[HSE06] Si, As at a substitutional site next to Pt at a substitutional site (As_Si–Pt_Si), charge 0, spin 1/2, about Cs symmetry, nucleus: Si with 4 Si at 2.35 to 2.36 Å, 5.95 Å from the atom with the most spin, mean of 2 alike (remark: the isotropic part lacks core polarization): ²⁹Si isotropic hyperfine coupling constant = -30.6 MHz, b(²⁹Si) (A∥ = a + 2b) = -4.36 MHz
[HSE06 ΔSCF on r²SCAN geometries] amorphous In-Ga-Zn oxide (In:Ga:Zn = 1:1:2), nearest metal to an H on metal at an O vacancy holding one H (charge -1; with two electrons trapped on metals) (remark: not checked against measurements; a learned potential made the glass; without the cell's charged background, about 0.2 eV higher per unit of positive charge; most sites may ionize in a larger cell; some sites include a lasting rearrangement of the glass; most sites are probably less stable than at charge +1): Ga 2p core-level shift (CLS) averaged over 5 Ga sites and referenced to the mean Ga binding energy in the defect-free film = -0.10 eV, Ga 2p CLS (min. of 5 Ga sites, site BE minus average Ga BE in the defect-free film) = -0.34 eV, Ga 2p core-level shift (CLS) from the mean Ga 2p BE of the defect-free film, maximum across the 5 sites that are Ga = 0.39 eV
[RPBE//r²SCAN+rVV10] fluorinated m-ZrO2(-111) with 18.0 F/nm², ligand transfer F* + AlCl(CH3)2 → Cl* + AlF(CH3)2, which hands Cl to a top Zr atom (originally bonded to 5 F and 3 O), 1.33 nm² surface cell (remark: not checked against measurements; the starting site has a lower form; the surface is metastable, as it has a lower form): adsorption energy E_ads prior to reaction, with negative values for exothermic adsorption = -0.04 eV, reaction energy from the separated reactants to the adsorbed products, before desorption = 0.26 eV, reaction energy with the surface in its lowest-energy configuration found, separated reactants to separated products = 0.34 eV
[r²SCAN+rVV10] single Al_ad on clean NiSi(010) (standard Pnma setting, b shorter than a and c) (remark: this method missed its lab check on barriers; the thin slab distorts; the surface is metastable, as it has a lower form): adatom migration barrier for hopping in the most favorable direction = 0.869 eV
[ωB97X-D3(BJ)] gaseous CH2FI⁻, doublet, in loosely held pieces, anion of: fluoroiodomethane: Hirshfeld spin population ρ_spin(F) = 0.13, Hirshfeld spin population ρ_spin(I) = 0.01
[transition-state theory with Eckart tunneling on PW6B95-D3(BJ)//ωB97X-D3(BJ) (ωB97X-V for some structures)] WOCl4 + AlH3 → WH(O)Cl3 + AlH2Cl (gas-phase ligand exchange) (remark: not checked against measurements; in ωB97M-V at 300 °C it's limited by collisions, so only an upper bound; overstated, as the saddle lies below the reactants): log10 of the high-pressure-limit rate constant (cm³ molecule⁻¹ s⁻¹) at 100 °C = -9.4, log10 of the high-pressure-limit rate constant (cm³ molecule⁻¹ s⁻¹) at 200 °C = -9.3, log10 of the high-pressure-limit rate constant (cm³ molecule⁻¹ s⁻¹) at 300 °C = -9.3, log10 of the high-pressure-limit rate constant (cm³ molecule⁻¹ s⁻¹) at 400 °C = -9.3
[r2SCAN] amorphous InGaZnO4 of low density (4.75 g/cm³), Ga atom (bonded to 4 O; 3.72 Å from the defect) at an O vacancy holding two H (charge 0; as two H on metals; the missing O was bonded to 2 In, 1 Ga and 1 Zn; nearest metals In at 2.0 Å, Ga at 2.3 Å, In at 2.5 Å, Zn at 2.5 Å and Zn at 3.4 Å) (remark: such values missed their lab check; a learned potential made the glass): nuclear quadrupole coupling constant C_Q of ⁷¹Ga = -25.2 MHz, EFG tensor asymmetry = 0.65
[r²SCAN + Boltzmann transport with a constant mean free path] Lu5Sn3 (space group P63/mcm), r2SCAN structure (remark: this method missed its lab check; may not be converged): ordinary Hall coefficient for B ∥ a and ωcτ ≪ 1 at 295 K (RH < 0 for electrons) = -7.66 ×10⁻¹⁰ m³/C, ordinary Hall coefficient R0 in the low-field limit (T = 295 K, H ∥ c, negative for electrons) = -8.94 ×10⁻¹⁰ m³/C, low-field ordinary Hall constant at 295 K, averaged over field directions (positive if hole-like) = -8.09 ×10⁻¹⁰ m³/C
[LAK on r²SCAN geometries] amorphous In-Ga-Zn-O (In:Ga:Zn = 4:2:3), O atom (bonded to 2 In and 2 Zn; 3.51 Å from the defect) at interstitial H (charge -1; as a hydroxyl; nearest metals Zn at 2.4 Å, Zn at 2.6 Å, Ga at 2.7 Å, In at 2.8 Å and In at 2.8 Å) (remark: such values missed their lab check; a learned potential made the glass; metals trap two of the electrons, and in HSE06 such forms are almost never as stable as charge +1): NQCC C_Q for ¹⁷O = 1.50 MHz
[PBEsol at r²SCAN's lattice] 4H-SiC (space group P63mc), interstitial B, 4H polytype, charge +2, C3v symmetry, atom: the defect's B, with 3 C and 3 Si as neighbours: highest local vibrational mode (LVM) frequency with only this atom allowed to move = 682 1/cm
[ωB97M-V//r²SCAN+rVV10] a-Al2O3 with 7.2 F/nm², reaction [C6H7N]* + MoO2Cl2 → [C6H7N]·MoO2Cl2 at a full inhibitor layer of aniline (bound by aniline → aniline*; 0.9 per nm²), 1.11 nm² supercell (remark: not checked against measurements; one patch of a glass that a learned potential made; the slab has a lower form): ΔE‡ relative to the separated reactants = 0.50 eV, activation barrier from the adsorbed state = 1.46 eV, adsorbed-product state energy with respect to the isolated reactants = 0.50 eV, reaction energy including product desorption, relative to the separated reactants = 1.50 eV
[DD-r²SCAN + one-dimensional multiphonon theory with HSE06 coupling] OZn, Mn atom occupying a Zn lattice site (Mn_Zn), total magnetic moment 4 μB for q = +1 and 5 μB for q = 0 (remark: the carrier changes its orbital on the way; from an extrapolated curve; such values missed their lab check badly, and real capture can be far faster): hole-capture cross section of the 0 charge state at room temperature, direct multiphonon process = 5.4e-15 cm²
[r²SCAN+rVV10 on r²SCAN geometries] interstitially incorporated Sn in amorphous SiO2, charge 0 e, most stable site in each amorphous cell, cell-averaged (remark: not checked against measurements; a learned potential made the glass): insertion energy relative to bulk Sn = 2.38 eV, dissolution energy with respect to a free Sn atom = -1.01 eV
[r²SCAN-D4/SMD//B3LYP-D4] the aqueous cleavage of the Ga-O bond of Ga(OH)F(H2O)-OGa(OH)2(H2O) (a cluster model of Ga2O3) by HF with H3O⁺, 3 further explicit waters, etchant at 1 mol/L, its parts already together, a path on which the metal first binds the new group (remark: this method missed its lab check; the change with temperature is unreliable; the metal has fewer neighbors than in many solids, so may react far more easily than its film; the metal may hold too few waters; ωB97M-V's barriers on metals are below measured ones; forms with a further bridge, which can be much lower, were left out): log10 of the per-bond transition state theory rate in s⁻¹ at 80 °C with 1 M preformed etchant complex = 7.1
[RPBE on rescaled r²SCAN geometries] AlRu (space group Pm-3m), unsupported (100) film with a thickness of 1.04 nm, made, 7 atomic planes, Al termination on each side, ordered Cl adsorption on the top surface at 5.6 atoms nm⁻² (remark: this method missed its lab check on elements' work functions): average work function of the top and bottom surfaces = 4.03 eV
[HSE06] Al3CuLa (space group I4mm), relaxed using the r2SCAN functional: specific Sharvin conductance, (001) plane = 0.323 ×10¹⁵ S/m², specific Sharvin conductance, (100) plane = 0.399 ×10¹⁵ S/m², specific Sharvin conductance, (110) plane = 0.369 ×10¹⁵ S/m², specific Sharvin conductance, (101) plane = 0.398 ×10¹⁵ S/m², specific Sharvin conductance, (111) plane = 0.371 ×10¹⁵ S/m²